Computed values

harmonic transition-state theory on optB88-vdW//rev-vdW-DF2 run on AlH2–acac bond cleavage in AlH2(acac)*, leaving AlH2* and acac*, on Ir(111), acac: acetylacetonate (remark: the same calculation in rev-vdW-DF2 missed its lab check on barriers; the path may rise further; the barrier may be far too high, as the path may not begin at the reactant's lowest pose; only an estimate, as no saddle converged) finished: log10 of the reactive sticking coefficient at 300 °C = -4.5